{"formula": "AlN/Ga₀.₃₁₂₅Al₀.₆₈₇₅N heterojunction, strained to AlN (101̄0)", "xc": "HSE06 + SOC", "CBO (Ga0.3125Al0.6875N − AlN) [eV]": -0.486, "calculated band gap Eg of AlN [eV]": 5.64, "calculated band gap Eg of Ga0.3125Al0.6875N [eV]": 4.86}
{"formula": "Ge₀.₀₆₂₅Si₀.₉₃₇₅/Si₀.₆₈₇₅Ge₀.₂₈₁₂₅Sn₀.₀₃₁₂₅ heterojunction, strained to Si₀.₀₃₁₂₅Ge₀.₉₆₈₇₅ (110)", "xc": "HSE06 + SOC", "CBO (Si0.6875Ge0.28125Sn0.03125 − Ge0.0625Si0.9375) [eV]": 0.173, "VBO (Ge0.0625Si0.9375 − Si0.6875Ge0.28125Sn0.03125) [eV]": -0.118, "calculated band gap Eg of Ge0.0625Si0.9375 [eV]": 0.822, "calculated band gap Eg of Si₀.₆₈₇₅Ge₀.₂₈₁₂₅Sn₀.₀₃₁₂₅ [eV]": 0.878}
{"formula": "In₀.₁₈₇₅Ga₀.₈₁₂₅As₀.₈₁₂₅Sb₀.₁₈₇₅/Ga₀.₆₈₇₅Al₀.₃₁₂₅As heterojunction, strained to GaAs (001)", "xc": "HSE06 + SOC", "CBO (Ga0.6875Al0.3125As − In0.1875Ga0.8125As0.8125Sb0.1875) [eV]": 0.376, "VBO (In0.1875Ga0.8125As0.8125Sb0.1875 − Ga0.6875Al0.3125As) [eV]": 0.533, "calculated band gap Eg of In₀.₁₈₇₅Ga₀.₈₁₂₅As₀.₈₁₂₅Sb₀.₁₈₇₅ [eV]": 0.810, "calculated band gap Eg of Ga0.6875Al0.3125As [eV]": 1.72}
{"formula": "GaSb₀.₈₇₅As₀.₁₂₅/InP heterojunction, strained to InP (001)", "xc": "HSE06 + SOC", "CBO (InP − GaSb0.875As0.125) [eV]": -0.453, "VBO (GaSb0.875As0.125 − InP) [eV]": 1.18, "calculated band gap Eg of GaSb0.875As0.125 [eV]": 0.659, "calculated band gap Eg of InP [eV]": 1.38}
{"formula": "In0.25Al0.75P/GaP on GaAs0.5625P0.4375(001)", "xc": "HSE06 + SOC", "CBO (GaP − In₀.₂₅Al₀.₇₅P) [eV]": 0.165, "VBO (In₀.₂₅Al₀.₇₅P − GaP) [eV]": -0.494, "calculated band gap Eg of In₀.₂₅Al₀.₇₅P [eV]": 2.20, "calculated band gap Eg of GaP [eV]": 1.87}
{"formula": "AlSb/InSb₀.₃₁₂₅As₀.₆₈₇₅ heterojunction, strained to AlSb (001)", "xc": "HSE06 + SOC", "remark": "a layer has next to no gap", "CBO (InSb0.3125As0.6875 − AlSb) [eV]": -1.38, "VBO (AlSb − InSb0.3125As0.6875) [eV]": -0.160, "calculated band gap Eg of AlSb [eV]": 1.54}
{"formula": "InP₀.₅₆₂₅As₀.₄₃₇₅/Al₀.₀₆₂₅In₀.₉₃₇₅P heterojunction, strained to InP (001)", "xc": "HSE06 + SOC", "CBO (Al0.0625In0.9375P − InP0.5625As0.4375) [eV]": 0.279, "VBO (InP0.5625As0.4375 − Al0.0625In0.9375P) [eV]": 0.308, "calculated band gap Eg of InP0.5625As0.4375 [eV]": 0.896, "calculated band gap Eg of Al0.0625In0.9375P [eV]": 1.48}
{"formula": "KSb₀.₅Nb₀.₅O₃/SrSnO₃ heterojunction, strained to KNbO₃ (001)", "xc": "a dielectric-dependent hybrid + SOC", "remark": "this method failed a lab check: barrier for electrons", "CBO (SrSnO3 − KSb0.5Nb0.5O3) [eV]": -0.201}
{"formula": "Al0.625Ga0.375As0.4375P0.5625/Al0.25Ga0.75As0.375P0.625 on GaAs(001)", "xc": "HSE06 + SOC", "CBO (Al₀.₂₅Ga₀.₇₅As₀.₃₇₅P₀.₆₂₅ − Al₀.₆₂₅Ga₀.₃₇₅As₀.₄₃₇₅P₀.₅₆₂₅) [eV]": 0.125, "VBO (Al₀.₆₂₅Ga₀.₃₇₅As₀.₄₃₇₅P₀.₅₆₂₅ − Al₀.₂₅Ga₀.₇₅As₀.₃₇₅P₀.₆₂₅) [eV]": -0.217, "calculated band gap Eg of Al₀.₆₂₅Ga₀.₃₇₅As₀.₄₃₇₅P₀.₅₆₂₅ [eV]": 1.87, "calculated band gap Eg of Al₀.₂₅Ga₀.₇₅As₀.₃₇₅P₀.₆₂₅ [eV]": 1.78}
{"formula": "GaSb/In₀.₉₃₇₅Al₀.₀₆₂₅As₀.₄₃₇₅Sb₀.₅₆₂₅ heterojunction, strained to In₀.₉₃₇₅Al₀.₀₆₂₅As₀.₄₃₇₅Sb₀.₅₆₂₅ (001)", "xc": "HSE06 + SOC", "CBO (In₀.₉₃₇₅Al₀.₀₆₂₅As₀.₄₃₇₅Sb₀.₅₆₂₅ − GaSb) [eV]": -0.336, "VBO (GaSb − In₀.₉₃₇₅Al₀.₀₆₂₅As₀.₄₃₇₅Sb₀.₅₆₂₅) [eV]": 0.321, "calculated band gap Eg of GaSb [eV]": 0.135, "calculated band gap Eg of In₀.₉₃₇₅Al₀.₀₆₂₅As₀.₄₃₇₅Sb₀.₅₆₂₅ [eV]": 0.120}
{"formula": "Al0.6875Ga0.3125P0.625Sb0.375/AlAs0.8125P0.1875 on GaAs(001)", "xc": "HSE06 + SOC", "CBO (AlAs₀.₈₁₂₅P₀.₁₈₇₅ − Al₀.₆₈₇₅Ga₀.₃₁₂₅P₀.₆₂₅Sb₀.₃₇₅) [eV]": -0.147, "VBO (Al₀.₆₈₇₅Ga₀.₃₁₂₅P₀.₆₂₅Sb₀.₃₇₅ − AlAs₀.₈₁₂₅P₀.₁₈₇₅) [eV]": 0.697, "calculated band gap Eg of Al₀.₆₈₇₅Ga₀.₃₁₂₅P₀.₆₂₅Sb₀.₃₇₅ [eV]": 1.41, "calculated band gap Eg of AlAs₀.₈₁₂₅P₀.₁₈₇₅ [eV]": 1.96}
{"formula": "Al0.875Ga0.125As/Al0.875Ga0.125As0.6875Sb0.3125 on In0.1875Ga0.8125As(001)", "xc": "HSE06 + SOC", "CBO (Al₀.₈₇₅Ga₀.₁₂₅As₀.₆₈₇₅Sb₀.₃₁₂₅ − Al₀.₈₇₅Ga₀.₁₂₅As) [eV]": 0.0698, "VBO (Al₀.₈₇₅Ga₀.₁₂₅As − Al₀.₈₇₅Ga₀.₁₂₅As₀.₆₈₇₅Sb₀.₃₁₂₅) [eV]": -0.477, "calculated band gap Eg of Al₀.₈₇₅Ga₀.₁₂₅As [eV]": 1.88, "calculated band gap Eg of Al₀.₈₇₅Ga₀.₁₂₅As₀.₆₈₇₅Sb₀.₃₁₂₅ [eV]": 1.47}